- V2MoAu in P4/mmm, (110) surface, 8.8 Å film: vdW-DF3-opt1 E_vac − E_F 4.9 eV
- GeTe2Y3(11-20) in #164, 8.5 Å film: HSE06 E_vac − E_F 3.3 eV
- Mg2PtSiSr(100) in #107, 11.0 Å film: HSE06 E_vac − E_F 3.6 eV
- Mn2Ga2Si, (0001) film, about 10 Å thick (on the ordered crystal's own axes), with In for the outermost Ga: r2SCAN (remark: doubtful) E_vac − E_F 4.2 eV
- Nb2In5, (100) film, about 10 Å thick, with Zn for the outermost In: mBEEF E_vac − E_F 4.1 eV
- Zr4IrGa in I422, (100) surface, 16.5 Å film: HSE06 E_vac − E_F 3.3 eV
- CoRh2W, (100) thin film, about 8 Å thick ({0001} on the underlying hexagonal axes), with Mo for the outermost Co: LDA (remark: doubtful) E_vac − E_F 5.2 eV
- Al5NiRh6(010) in #65, 6.3 Å film: r2SCAN (remark: doubtful) E_vac − E_F 4.8 eV
- S2SnTe2Zr in #6, atomically thin sheet, 2 layers: r2SCAN+D3(BJ) (remark: doubtful) E_vac − E_F 5.6 eV
- AgGaLaSc, (110) thin film, about 13 Å thick: HSE06 E_vac − E_F 3.2 eV
- AlRu3Sc2(010) in #65, 19.7 Å film: r2SCAN+SOC E_vac − E_F 4.3 eV
- Al4PtRu(11-20) in #166, 4.1 Å film: PBEsol E_vac − E_F 4.4 eV
- MoPdTa2(110) in #123, 4.6 Å film: r2SCAN E_vac − E_F 4.4 eV
- Sc8Te(10-10) in #189, 21.7 Å film: PBEsol E_vac − E_F 3.4 eV
- Ca2Cu9Sr(100) in #12, 8.4 Å film: optB88-vdW E_vac − E_F 2.9 eV
- BiSe5Y6(010) in #12, 6.1 Å film: r2SCAN E_vac − E_F 2.7 eV
- CuNi3SbSn2(010) in #8, 6.0 Å film: BEEF-vdW E_vac − E_F 4.7 eV
- Ni3Si (trinickel silicide) in #139, (100) facet, 3.5 Å film: HSE06 E_vac − E_F 4.6 eV
- MnGeTe3 in R-3, sheet, 2 layers: HSE12 (remark: doubtful: this k-mesh is coarse for a metal) E_vac − E_F 5.4 eV
- Cu4Pd4Pt(110) in #139, 11.4 Å film: r2SCAN E_vac − E_F 4.9 eV
- Sb4SeTe5 in Imm2, (100) surface, 4.3 Å film: SCAN+rVV10 E_vac − E_F 4.2 eV
- BaNi2Si(10-10) in #166, 11.6 Å film: LDA E_vac − E_F 2.4 eV
- FeNbRu2(110) in #123, 6.6 Å film: r2SCAN (remark: doubtful) E_vac − E_F 4.7 eV
- Co2Mn(010) in #63, 6.3 Å film: r2SCAN (remark: doubtful) E_vac − E_F 4.6 eV
- Sr2AuBi, (110) film, about 8 Å thick: PBEsol E_vac − E_F 3.2 eV
- NbPdZn2(110) in #123, 6.1 Å film: r2SCAN E_vac − E_F 4.5 eV
- CNb2Sb(11-20) in #166, 6.5 Å film: r2SCAN+SOC E_vac − E_F 4.0 eV
- CaCu2Ge2Y(11-20) in #164, 8.4 Å film: HSE06 E_vac − E_F 4.0 eV
- Ca2IrLa(100) in #62, 11.3 Å film: vdW-DF-cx E_vac − E_F 1.9 eV
- AsPd2Te, (11-20) thin film, about 8 Å thick: HSE12s E_vac − E_F 5.0 eV
- Au2Zn3(100) in #43, 4.6 Å film: SG4 E_vac − E_F 4.5 eV
- Ag2Gd(101) in #139, 13.7 Å film: HSE06 E_vac − E_F 4.0 eV